DFT results

r2SCAN run on Sc2RhPt [Fm-3m, no. 225] finished: states at Fermi level with spin-orbit coupling = 0.57 per eV per atom, cohesive energy with spin-orbit coupling = 5.77 eV/atom
r2SCAN run on Ba14SrPt [Amm2, no. 38] finished: states at Fermi level with spin-orbit coupling = 1.03 per eV per atom
r2SCAN run on LaMgOsO6 [P312] finished: states at Fermi level with spin-orbit coupling = 0.42 per eV per atom, cohesive energy with spin-orbit coupling = 5.63 eV/atom
r2SCAN run on PdAg4Au5 [P4/mmm] finished: states at Fermi level with spin-orbit coupling = 0.31 per eV per atom